reaction Ru(C6H6)(chd)(g) + 5 CH3CH2OH(g) → Ru(s) + 5 CH3CHO(g) + 6 C2H4(g), chd: 1,3-cyclohexadiene by ωB97M(2) with measured sublimation enthalpies (remark: the same calculation in ωB97M-V missed its lab check) → ΔH_298K for the reaction 4.81 eV
reaction Rh(acac)(cod)(g) + 24 H2O(g) → Rh(s) + 13 CO2(g) + 67/2 H2(g), acac: acetylacetonate, cod: 1,5-cyclooctadiene by CCSD(T) with measured sublimation enthalpies → ΔH_298K for the reaction 10.75 eV
reaction 3 Ni(acac)2(g) + AlCl3(g) + 9/2 H2(g) → Ni3Al(s) + 6 CH3CCC(CH3)O(g) + 3 HCl(g) + 6 H2O(g), acac: acetylacetonate by ωB97M(2) with measured sublimation enthalpies and rev-vdW-DF2's formation energy of the solid (remark: the same calculation in ωB97M-V missed its lab check) → ΔH_298K for the reaction 12.76 eV
reaction Ir(EtCp)(chd)(g) + 9/2 CH3CH(CH3)OH(g) → Ir(s) + 9/2 CH3C(CH3)O(g) + 13/2 C2H4(g), chd: 1,3-cyclohexadiene by ωB97M-V with measured sublimation enthalpies (remark: this method missed its lab check) → ΔH_298K for the reaction 4.18 eV